Compound	Case	Theory	Remark	Result
Si(001)-(2×1):H with one P atom at the nearest non-bonded equivalent top-layer site to the reaction site	reaction H* + H* → H2(g) (recombinative desorption) at neighbouring atoms of two dimers in one row (Si-H and Si-H), no H on P, 2.36 nm² surface cell	rev-vdW-DF2//r²SCAN+rVV10	r2SCAN+rVV10 missed its lab check on barriers	E_a 2.09 eV; energy barrier of the reverse surface reaction, from adsorbed products -0.07 eV; effective energy barrier including the desorption step (largest climb from any state to any later state) 2.24 eV
amorphous ZrSiO4	reaction Zr-O + H2O → Zr-OH + H-O of one molecule with one Zr-O bond, at one 2.23 Å bond picked as typical, with the attacked Zr bonded to 7 O, and the leaving O to 4 Zr at angles of 97°, 109° and 140° to the bond	PBE0-D3(BJ) on r²SCAN+rVV10 geometries	barely checked against measurements; a learned potential made the glass; other bonds change too; probably about 0.2 eV too low, to judge by coupled cluster on molecules; the search is unsure in glasses with a metal; includes the molecule's move from another atom, where it may react more easily; the attacked bond doesn't fully break	transition-state energy above the molecule's lowest state beside the bond 1.84 eV
otherwise clean Si(111)-2×2 with adatoms	reaction Cl* + H* → HCl(g) (recombinative desorption) at an adatom and the nearest rest atom (Ge-Cl and Ge-H), 1.54 nm² cell	rev-vdW-DF2//r²SCAN+rVV10	r2SCAN+rVV10 missed its lab check on barriers	E_a 1.69 eV; energy barrier of the reverse surface reaction, from adsorbed products 0.05 eV
amorphous SiO2 with 1.4 free OH per nm²	etch step (*O)3Si(OH) + HCl(g) → (*O)3SiCl + H2O(g) (HCl replacing OH), at the Si that starts bonded to O at 1.62, O at 1.64, O at 1.64 and O at 1.66 Å, whose 1.62 Å bond breaks, 1.45 nm² cell	RPBE//r²SCAN+rVV10	r2SCAN+rVV10 missed its lab check on barriers; one patch of a glass that a learned potential made; one site of one small amorphous model; other bonds change too; the surface is metastable, as it has a lower form	activation energy E_a with respect to the adsorbed reactant state 1.27 eV; E(TS) − E(separated reactants) 1.20 eV; backward activation energy E_a,b (adsorbed products as reference) 1.06 eV
amorphous Si3N4 with 4.3 NH2 and 4.3 NH per nm²	reaction [C5H7O2]* + Hf(OtBu)4 → OtBu* + [C5H7O2]Hf(OtBu)3 (Hf(OtBu)4 = tetrakis(tert-butoxo)hafnium) at a full inhibitor layer of acetylacetone (enol) (bound by Hacac + NH2* → C5H7O2* + NH3; 3.4 per nm²), less one molecule per cell,, 1.16 nm² cell	rev-vdW-DF2//r²SCAN+rVV10	not checked against measurements; crowded by its periodic images; from a constrained structure, not a true saddle; its edge-sharing tetrahedra may be unusually reactive; one patch of a glass that a learned potential made; the slab has a lower form	reaction barrier from the adsorbed state 4.98 eV
otherwise clean Si(001)-2×1, strained by +1.5% in its plane	reaction H* + H* → H2(g) (recombinative desorption) at the two atoms of one dimer (Si-H and Si-H), 2.44 nm² cell	rev-vdW-DF2//r²SCAN+rVV10	r2SCAN+rVV10 missed its lab check on barriers	E_a 2.32 eV; energy barrier of the reverse surface reaction, from adsorbed products 0.53 eV
GaN(10-10), with one OH on each top Ga and one H on each top N	etch step *Ga + *OH + HF(g) → *Ga-F + H2O(g) (HF turning OH into H2O), 0.99 nm² cell	r²SCAN+rVV10	not checked against measurements	activation energy E_a with respect to the adsorbed reactant state 0.17 eV; E(TS) − E(separated reactants) -0.70 eV; backward activation energy E_a,b (adsorbed products as reference) 0.17 eV; overall E_a (max. rise from any state to a later one, incl. desorption) 0.62 eV
TiN(111) surface with a full O monolayer at bulk-continuation N sites, one in three O present as O-H	reaction O-H* + MoOF4 → O-MoOF3* + HF, 0.93 nm² surface unit cell	r²SCAN+rVV10	this method missed its lab check on barriers; crowded by its periodic images; the adsorbed molecule is an ion	reaction barrier from the adsorbed state 0.42 eV